DFT results

[PBEsol ΔSCF on r2SCAN+rVV10 geometries] bare AlN(10-10), O atom (bonded to H and C, and to Al of the surface) of intact adsorbed acetylacetone (enol), coverage 1.08 per nm² (remark: not checked against measurements; at best metastable, as a reacted form is lower): core-level O 1s binding-energy shift (relative to O bonded to H and C in gaseous Hacac) = 0.17 eV
[harmonic transition-state theory on RPBE//rev-vdW-DF2] surface reaction SiCl₂F₂(ads) → SiClF₂(ads) + Cl(ads) on C49-TiSi₂(021) with Si termination (lattice parameters a < c < b) (remark: the saddle is mainly another motion than the bond's breaking): log10 of the backward rate constant in s⁻¹ (300 °C, per site at unit coverages) = -0.3, log10 of the reaction probability per collision from the gas (300 °C) = -12.9
[rev-vdW-DF2//r2SCAN+rVV10] amorphous HfO₂ surface with an OH density of 6.7 nm⁻², reaction O-H* + WCl5 → O-WCl4* + HCl, 1.19 nm² surface unit cell (remark: not checked against measurements; one patch of a glass that a learned potential made): reaction energy (from the separated reactants to the separated products, with the surface annealed) = -1.97 eV
[harmonic transition-state theory on r2SCAN+rVV10//rev-vdW-DF2] CH₃N(CH)CH₂* dissociation to CH₃N(C)CH₂* + H* on Ni-terminated δ-Ni₂Si(100) (cell axes ordered b < a < c) (remark: the same calculation in rev-vdW-DF2 missed its lab check on barriers): log10 of the forward rate constant in s⁻¹ (200 °C) = 4.5, log10 of the forward rate constant in s⁻¹ (300 °C) = 6.0, log10 of the forward rate constant in s⁻¹ (400 °C) = 7.0, log10 of the backward rate constant in s⁻¹ (300 °C, per site at unit coverages) = 10.3
[transition-state theory on r2SCAN+rVV10] bare TiN(100) slab, reaction [C2H3O2]* + WCl5 → Cl* + [C2H3O2]WCl4* at a full inhibitor layer of acetic acid (bound by AcOH → C2H3O2* + ½ H2; 5.6 per nm²), supercell area 1.78 nm², p_gas = 10 Pa (remark: not checked against measurements; an unconfirmed saddle; each molecule is taken to wait as the bound ion; the adsorbed precursor is ionized, so this holds only at about one per cell; with estimated vibrations): Arrhenius activation energy of the reaction from the adsorbed state (400 °C) = 0.74 eV, log10 of the prefactor of the reaction from the adsorbed state in s⁻¹ (400 °C) = 10.6, log10 of the rate constant of the reaction from the adsorbed state in s⁻¹ (400 °C) = 5.1, log10 of the forward rate per site in s⁻¹, ignoring the reverse reaction (400 °C) = 1.8
[transition-state theory on optB88-vdW//r2SCAN+rVV10] amorphous SiO2 with 4.1 OH per nm², reaction O-H* + Ta(NMe2)5 → O-Ta(NMe2)4* + HNMe2 (Ta(NMe2)5 = pentakis(dimethylamido)tantalum) at a full inhibitor layer of bis(dimethylamino)dimethylsilane (bound by SiMe2(NMe2)2 + H* → SiC4H12N* + C2H7N; 2.1 per nm²), less one molecule per cell,, 1.45 nm² cell, gas at 10 Pa (remark: not checked against measurements; one patch of a glass that a learned potential made; the reference layer relaxed to a lower form; the slab has a lower form; with estimated vibrations): Arrhenius activation energy of the reaction from the adsorbed state (250 °C) = 0.38 eV, log10 of the rate constant of the reaction from the adsorbed state in s⁻¹ (250 °C) = 10.7, log10 of the reverse rate constant in s⁻¹ (250 °C) = 11.9, log10 of the reaction probability per collision (250 °C) = 0.0
[PBEsol ΔSCF on HSE06 geometries] amorphous HfO2 on amorphous InGa3Zn2O8, O atom (bonded to 2 Ga at 1.87 to 1.96 Å and 1 In at 2.24 Å; 2.7 Å from the defect's centre; 2.5 Å into the amorphous InGa3Zn2O8 from the interface) at an O vacancy (charge 0; 2.5 Å into the amorphous InGa3Zn2O8 from the interface) in a stack (remark: atoms' shifts narrowly missed their lab check; one small model of the interface): core-level O 1s binding-energy shift (relative to the mean line inside the amorphous InGa3Zn2O8 without the defect) = -0.35 eV, initial-state part of the O 1s shift (relative to the mean line inside the amorphous InGa3Zn2O8 without the defect) = -0.19 eV, final-state (screening) part of the O 1s shift (relative to the mean line inside the amorphous InGa3Zn2O8 without the defect) = -0.16 eV
[PBEsol with a finer k-mesh on r2SCAN+rVV10 geometries] short-circuited W(110)/Hf₀.₅Zr₀.₅O₂(001)/W(110) capacitor with a polar Pca2_1 film, 8 cation planes thick, ordered alloy, bcc W strained to fit the film, abrupt single-domain model, polarization counted from cubic fluorite, with 1 O removed for each outermost cation at its top interface, polarized away from the top interface (remark: the same calculation in HSE06 missed its lab check): electron barrier (interface that the polarization points away from) = 1.27 eV, electron barrier (interface that the polarization points toward) = 1.64 eV, hole barrier (interface that the polarization points away from) = 2.78 eV, hole barrier (interface that the polarization points toward) = 2.42 eV